First-principles data

Crystal; Space group; Case; Functional; Remark; Result
S2Sn3Te2; C2/m; -; rev-vdW-DF2; -; "near-Fermi-level density of states (DOS, window half-width ≈ 0.2 eV) 0.478 states/eV per atom; G_VRH 13.30 GPa; polycrystalline Young's modulus (Hill) 34.36 GPa; Poisson's ratio (Voigt–Reuss–Hill average) 0.292; longitudinal sound velocity vl (polycrystalline) 2.933 km/s; transverse acoustic velocity vT in polycrystalline form 1.590 km/s"
(100)-oriented GeNi3 surface; Pmmn; 8.1 Å slab; GGA-PBEsol; -; near-Fermi-level density of states (DOS, window half-width ≈ 0.2 eV) 1.032 states/eV per atom
(110)-oriented MnNb4Ta3 surface; P4/mmm; 6.8 Å slab; r2SCAN meta-GGA; doubtful: the cells may be in different spin or electronic states, so their differences needn't come from the stated change; near-Fermi-level density of states (DOS, window half-width ≈ 0.2 eV) 1.001 states/eV per atom
(100)-oriented LaNiP2Rh surface; P4/nmm; 6.1 Å slab; r2SCAN meta-GGA; -; near-Fermi-level density of states (DOS, window half-width ≈ 0.2 eV) 0.486 states/eV per atom
(001)-oriented Au6Cu5Ni surface; Immm; 17.9 Å slab; GGA-PBEsol; -; near-Fermi-level density of states (DOS, window half-width ≈ 0.2 eV) 0.354 states/eV per atom
LaAgPb; -; (11-20) film, about 7 Å thick, with Au for the outermost Ag; GGA-PBEsol; doubtful; near-Fermi-level density of states (DOS, window half-width ≈ 0.2 eV) 0.585 states/eV per atom
CoNi2; -; (001) film, about 12 Å thick ({111} on the underlying cubic axes), with Cu for the outermost Ni; r2SCAN meta-GGA; -; "near-Fermi-level density of states (DOS, window half-width ≈ 0.2 eV) 0.798 states/eV per atom; spin polarization near the Fermi level -62.00 %; highest spin moment of any atom 1.994 μB"
Fe2ZnAl; I-4m2; (100) surface, 7.2 Å film; HSE06 hybrid DFT; -; "near-Fermi-level density of states (DOS, window half-width ≈ 0.2 eV) 0.274 states/eV per atom; spin polarization near the Fermi level 0.63 %; highest spin moment of any atom 3.131 μB"
(11-20)-oriented Ag2Al2Co surface; R3m; 7.0 Å slab; GGA-PBEsol; -; "near-Fermi-level density of states (DOS, window half-width ≈ 0.2 eV) 0.600 states/eV per atom; spin polarization near the Fermi level -30.81 %; highest spin moment of any atom 1.516 μB"
(110)-oriented AuHfPt2 surface; P4/mmm; 4.9 Å slab; GGA-PBEsol; doubtful; near-Fermi-level density of states (DOS, window half-width ≈ 0.2 eV) 0.372 states/eV per atom
(0001)-oriented C2V3 surface; R-3c; 9.1 Å slab; rev-vdW-DF2; -; near-Fermi-level density of states (DOS, window half-width ≈ 0.2 eV) 0.863 states/eV per atom
NiRh2; Pmmn; -; r2SCAN meta-GGA; -; "near-Fermi-level density of states (DOS, window half-width ≈ 0.2 eV) 1.128 states/eV per atom; spin polarization near the Fermi level -11.42 %; highest spin moment of any atom 0.896 μB"
(110)-oriented Au2Mg3Zn2 surface; Cmmm; 11.9 Å slab; HSE06 hybrid DFT; -; near-Fermi-level density of states (DOS, window half-width ≈ 0.2 eV) 0.340 states/eV per atom
(100)-oriented ordered Ta0.5Nb0.5C surface; P4/nmm; 6.3 Å slab; HSE06 hybrid DFT; -; near-Fermi-level density of states (DOS, window half-width ≈ 0.2 eV) 0.334 states/eV per atom
MnSiSr; -; thin film exposing the (100) face, thickness ≈ 10 Å, indices referred to the ordered cell, Ca substituted for the outermost Sr; GGA-PBEsol; -; "near-Fermi-level density of states (DOS, window half-width ≈ 0.2 eV) 0.682 states/eV per atom; spin polarization near the Fermi level -15.96 %; highest spin moment of any atom 2.372 μB"
(001)-oriented Ga2Sr5 surface; C2/c; 8.1 Å slab; HSE06 hybrid DFT; -; near-Fermi-level density of states (DOS, window half-width ≈ 0.2 eV) 0.862 states/eV per atom
Hf2ZnC; -; (10-10) film, about 8 Å thick (on the ordered crystal's own axes), with Pb for the outermost Zn; HSE06 hybrid DFT; doubtful; near-Fermi-level density of states (DOS, window half-width ≈ 0.2 eV) 0.313 states/eV per atom
Sr2Zn6Ga3; -; (10-10) film, about 13 Å thick (on the ordered crystal's own axes), with Al for the outermost Ga; SOGGA; -; near-Fermi-level density of states (DOS, window half-width ≈ 0.2 eV) 0.430 states/eV per atom
(11-20)-oriented AgAu2InSb surface; P3m1; 6.4 Å slab; MS-PBEl; doubtful; near-Fermi-level density of states (DOS, window half-width ≈ 0.2 eV) 0.381 states/eV per atom
SrIrRh2Ga4; R-3m; (10-10) surface, 6.1 Å film; vdW-DF3-opt1; -; near-Fermi-level density of states (DOS, window half-width ≈ 0.2 eV) 0.608 states/eV per atom
(010)-oriented In3IrRh2 surface; Cmmm; 6.6 Å slab; r2SCAN meta-GGA; -; near-Fermi-level density of states (DOS, window half-width ≈ 0.2 eV) 0.654 states/eV per atom
PtS2Se2V; C2/m; 2D slab, 2L; r2SCAN+D3(BJ); -; "near-Fermi-level density of states (DOS, window half-width ≈ 0.2 eV) 0.282 states/eV per atom; spin polarization near the Fermi level 51.13 %; highest spin moment of any atom 1.229 μB"
Nb4Rh; R-3m; (10-11) surface, 11.4 Å film; r2SCAN meta-GGA; -; near-Fermi-level density of states (DOS, window half-width ≈ 0.2 eV) 0.988 states/eV per atom
(100)-oriented IrNiSb2Sr surface; P4/nmm; 13.6 Å slab; HSE06 hybrid DFT; -; near-Fermi-level density of states (DOS, window half-width ≈ 0.2 eV) 0.472 states/eV per atom
(110)-oriented Ni4PdSc5 surface; P4/mmm; 4.5 Å slab; r2SCAN meta-GGA; -; near-Fermi-level density of states (DOS, window half-width ≈ 0.2 eV) 0.753 states/eV per atom
AuPd; Pmma; -; GGA-PBEsol; -; "near-Fermi-level density of states (DOS, window half-width ≈ 0.2 eV) 0.724 states/eV per atom; Fermi velocity averaged over the Fermi surface 3.813 10⁵ m/s"
Ru5Pt4; I4/mmm; (110) surface, 11.5 Å film; r2SCAN meta-GGA; -; near-Fermi-level density of states (DOS, window half-width ≈ 0.2 eV) 0.977 states/eV per atom
(10-10)-oriented Al3Ge2NiY3 surface; P-62m; 17.9 Å slab; r2SCAN meta-GGA; -; near-Fermi-level density of states (DOS, window half-width ≈ 0.2 eV) 0.418 states/eV per atom
CrRu2; C2/m; (100) surface, 18.5 Å film; DFT-LDA; -; near-Fermi-level density of states (DOS, window half-width ≈ 0.2 eV) 1.085 states/eV per atom
MgAg5Ga6; C2/m; (010) surface, 4.4 Å film; DFT-LDA; doubtful; near-Fermi-level density of states (DOS, window half-width ≈ 0.2 eV) 0.525 states/eV per atom
manganese aluminum; -; thin film exposing the (100) face, roughly 8 angstroms thick, using the ordered phase's crystallographic axes; HSE06 hybrid DFT; -; "near-Fermi-level density of states (DOS, window half-width ≈ 0.2 eV) 0.389 states/eV per atom; spin polarization near the Fermi level -15.20 %; highest spin moment of any atom 3.883 μB"
ZrCoNiZn; F-43m; -; HSE06 hybrid DFT; -; "near-Fermi-level density of states (DOS, window half-width ≈ 0.2 eV) 0.648 states/eV per atom; Fermi velocity averaged over the Fermi surface 3.997 10⁵ m/s"